First-principles data

Pd6Cu5Sb (space group Cmmm) by r²SCAN => Pd–Cu nearest-neighbor distance 2.58 Å, Pd–Sb nearest-neighbor distance 2.67 Å
HfNb2In (space group P4/mmm) by r²SCAN => Hf–In nearest-neighbor distance 2.90 Å, shortest Nb–Nb bond length 2.90 Å
Cs2NaSbF6 (space group R-3m) by r²SCAN => Sb–F nearest-neighbor distance 2.20 Å, Na–F nearest-neighbor distance 2.21 Å, Cs–F nearest-neighbor distance 3.09 Å
CsPuMo2O8 (space group P-3m1) by r²SCAN => Mo–O nearest-neighbor distance 1.72 Å, Pu–O nearest-neighbor distance 2.32 Å, Cs–O nearest-neighbor distance 3.25 Å